Simulation summary

Within PET-OMat-S (machine-learned potential), ZnCoFeSi [F-43m] is found to have a lowest optical phonon at the zone centre (negative if imaginary) of 146.4 cm⁻¹.
Within PET-MAD-S 1.6 (machine-learned potential), Al5Nb [P6322] is found to have a lowest optical phonon at the zone centre (negative if imaginary) of 123.6 cm⁻¹.
A 2D form of WS2 (+1% uniaxial strain along a shortest lattice vector) was studied in optB88-vdW, where its lowest optical phonon at the zone centre (negative if imaginary) equals 281.8 cm⁻¹.
Within DFT-LDA, NiSi2 [Fm-3m] is found to have a lowest optical phonon at the zone centre (negative if imaginary) of 314.2 cm⁻¹.
Within PET-MAD-S 1.6 (machine-learned potential), TaNb2N3 [R32] (-3% biaxial strain in the (0001) plane, other dimensions held) is found to have a lowest optical phonon at the zone centre (negative if imaginary) of 240.6 cm⁻¹.
wurtzite GaAs [P63mc] (+1.5% biaxial strain in the (0001) plane, other dimensions held) was studied in Tersoff (force field), where its lowest optical phonon at the zone centre (negative if imaginary) equals 97.64 cm⁻¹.
wurtzite Si0.5Ge0.5 (+3.6% biaxial strain in the (0001) plane) was studied in r2SCAN meta-GGA, where its lowest optical phonon at the zone centre (negative if imaginary) equals 71.34 cm⁻¹.
Within PET-MAD-S 1.6 (machine-learned potential), In5BN6 [P3m1] is found to have a lowest optical phonon at the zone centre (negative if imaginary) of -313.0 cm⁻¹.
Within DFT-LDA, tetragonal SiS2 [I-42d] (-1.5% biaxial strain in the (001) plane) is found to have a lowest optical phonon at the zone centre (negative if imaginary) of 121.2 cm⁻¹, a mean electronic relative permittivity of 5.853, a long-wavelength refractive index (mean over directions) of 2.419 and a birefringence (extraordinary less ordinary index) of 0.051.
Al4As3Sb [Cm] was studied in GFN1-xTB (tight binding), where its lowest optical phonon at the zone centre (negative if imaginary) equals -27.61 cm⁻¹.
As measured, unstrained KHF2 (I4/mcm) has a refractive index of 1.352 (at 589 nm, middle principal value). Within DFT (PBEsol), α-KHF2 (+0.75% uniaxial strain along [110]) is found to have a lowest optical phonon at the zone centre (negative if imaginary) of 101.6 cm⁻¹, a mean electronic relative permittivity of 1.936 and a long-wavelength refractive index (mean over directions) of 1.391.
Within MACE-MPA-0 (machine-learned potential), CeAsP [P4/nmm] is found to have a lowest optical phonon at the zone centre (negative if imaginary) of -73.69 cm⁻¹.
ordered Si0.5Sn0.5 [P-3m1] was studied in DFT (PBE), where its lowest optical phonon at the zone centre (negative if imaginary) equals 51.37 cm⁻¹.
Within r2SCAN meta-GGA, ZnPtY2 [P4/mmm] (+1% biaxial strain in the (001) plane, other dimensions held) is found to have a lowest optical phonon at the zone centre (negative if imaginary) of 81.20 cm⁻¹.
Within PET-MAD-S 1.6 (machine-learned potential), TaNb2TiC4 [P2/m] (+3.6% uniaxial strain along [010]) is found to have a lowest optical phonon at the zone centre (negative if imaginary) of 96.45 cm⁻¹.
Within rev-vdW-DF2, GaBAsP [R3m] is found to have a lowest optical phonon at the zone centre (negative if imaginary) of 98.55 cm⁻¹.
ZrTiN2 [P4/mmm] (+1% uniaxial strain along [001]) was studied in DFT (PBE), where its lowest optical phonon at the zone centre (negative if imaginary) equals 217.2 cm⁻¹.
Within PET-OMat-S (machine-learned potential), W3CrCN3 [P3m1] is found to have a lowest optical phonon at the zone centre (negative if imaginary) of 70.26 cm⁻¹.
beta-Y2Si2O7 [C2/m] (+1.5% uniaxial strain along [010], other dimensions held) was studied in DFT (PBE), where its lowest optical phonon at the zone centre (negative if imaginary) equals 110.5 cm⁻¹.
Within DFT (PBEsol), NiCuAl [I4mm] is found to have a lowest optical phonon at the zone centre (negative if imaginary) of 205.1 cm⁻¹.
When unstrained WSe2 (P63/mmc) is measured, the refractive index is 4.5 (at 589 nm, only one index listed). 2H-WSe2 (+1.5% biaxial strain in the (0001) plane) was studied in PBE+D3(BJ), where its lowest optical phonon at the zone centre (negative if imaginary) equals 24.97 cm⁻¹, its mean electronic relative permittivity equals 13.19 and its long-wavelength refractive index (mean over directions) equals 3.632.
Within PBE+D3(BJ), ordered WS1.5Se0.5 [P3m1] (+2.4% biaxial strain in the (0001) plane, other dimensions held) is found to have a lowest optical phonon at the zone centre (negative if imaginary) of 25.27 cm⁻¹.
Within MACE-MPA-0 (machine-learned potential), AlYO3 [R32] is found to have a lowest optical phonon at the zone centre (negative if imaginary) of 129.2 cm⁻¹.
Within MS2, a 2D form of HfS2 (+0.75% biaxial strain in its plane) is found to have a lowest optical phonon at the zone centre (negative if imaginary) of 155.4 cm⁻¹.